## MnFeCo6 (space group P4/mmm)
MEAM (force field) results
elastic stiffness constant C44: 101.0 GPa
ν (Hill average): 0.331
longitudinal wave speed c_L in a polycrystal: 5.944 km s⁻¹
v_t (polycrystal): 2.990 km s⁻¹
elastic Debye temperature θ_D: 445.6 K